## Zr5Se8 in R-3m
MACE-MPA-0 (machine-learned potential) results
cell volume per atom: 24.1 Å³ per atom

## WC-type MoN in P-6m2, La substituting for Mo, 12.5% La
r2SCAN+rVV10+SOC results
density of states N(E) averaged over approximately EF ± 0.4 eV: 0.459 states/eV per atom

## In5AlPSb5 in P1, neutral V(Sb) center (site 2 of 5), 36-atom supercell, elemental reference states
SCAN+rVV10 results
remark: doubtful: it includes the strain energy of another functional's geometry
defect formation energy: 2.69 eV

## MnAgIn2Se4 in I-42m
AM05 results
total magnetic moment per atom: 0.53 μB per atom

## Sc4RuPd3 in P4/mmm, (110) surface, 9.1 Å film
HISS results
remark: doubtful: it includes the strain energy of another functional's geometry
specific surface energy: 1.58 J m-2

## Pb4CdS5 in I4, (110) surface plane, 19.4 Å thick film
HSE06 results
specific surface energy: 0.20 J m-2

## Ga5AlP6 in P-4m2, Si(Ga) center (site 3 of 3), substituted fraction x = 1/20
HSE06 results
remark: doubtful
total spin moment ms of the cell: 0.000 μB
max. atomic spin moment ms: 0.000 μB

## AuInSn in F-43m, (110) surface plane, 4.7 Å thick film
r2SCAN results
specific surface energy: 0.61 J m-2

## Hf3Zr2C2N3 in I4mm, neutral C vacancy (next to 5 Hf and 1 Zr), 50-atom cell, from the pure elements
PBEsol results
defect formation energy: 1.50 eV

## Ta3Nb5N6 in Amm2
PET-OMat-S (machine-learned potential) results
shear modulus (VRH average): 118.2 GPa
Young's modulus (Voigt–Reuss–Hill average): 310.2 GPa
highest Γ-point phonon frequency of the simulation cell: 582.3 cm-1
ΔH_mix relative to Nb4N3 (I4/mmm) and Ta4N3 (I4/mmm): -18.59 meV atom⁻¹
Poisson's ratio (Voigt–Reuss–Hill average): 0.312
polycrystalline longitudinal sound velocity: 6.375 km/s

## CaP2N4 in Cc, neutral V(N) center (site 2 of 4), 28-atom supercell, elemental reference states
BEEF-vdW results
remark: doubtful: it includes the strain energy of another functional's geometry
defect formation energy: 2.89 eV

## Y2Sc2In3N7 in R3m, neutral Sc-on-Y antisite (site 1 of 2), 42-atom cell, from the pure elements
r2SCAN results
defect formation energy: -0.37 eV

## KLi2Sb, (010) film, about 14 Å thick (on the ordered crystal's own axes)
WC results
ionization energy: 3.04 eV

## Zn6S5Te in C2, neutral V(Zn) center (site 2 of 3), 36-atom supercell, elemental reference states
optPBE-vdW results
remark: doubtful: it includes the strain energy of another functional's geometry
defect formation energy: 3.44 eV

## YTi3Pd12 in P4/mmm, neutral V(Pd) center (site 2 of 5), supercell size: 32 atoms
r2SCAN results
density of states N(E) averaged over approximately EF ± 0.4 eV: 0.232 states/eV per atom

## hcp Y in P63/mmc, Sc substituting for Y, 1 in 36
PBEsol results
density of states N(E) averaged over approximately EF ± 0.4 eV: 1.643 states/eV per atom